{"formula": "HgZn2S3", "sg": "P3m1", "xc": "HSE06@PBE", "calculated band gap [eV]": 1.73}
{"formula": "magnesium thioaluminate (MgAl2S4)", "sg": "Fd-3m, #227", "xc": "DFT (PBEsol)", "density [g/cm³]": 2.621, "mean distance to the nearest neighbour [Å]": 2.413, "lattice constant a [Å]": 10.15, "mean distance from the S site to its 4 nearest neighbours [Å]": 2.419}
{"formula": "zinc-blende ZnTe", "xc": "HSEsol", "calculated band gap [eV]": 2.12, "experiment": "band gap = 2.26 eV (bulk)"}
{"formula": "half-Heusler HfNiSi", "case": "pressurized to 2 GPa", "xc": "DFT (PBEsol)", "lattice constant a [Å]": 5.698, "density [g/cm³]": 9.523, "mean distance to the nearest neighbour [Å]": 2.467, "shortest distance from Hf to its first shell of neighbours [Å]": 2.467, "longest distance from Hf to its first shell of neighbours [Å]": 2.467, "change in volume [%]": -1.153}